Sr2TiPtO6 (No. 87) / LAK (remark: doubtful: it includes the strain energy of another functional's geometry) / ΔEf -2.6 eV/atom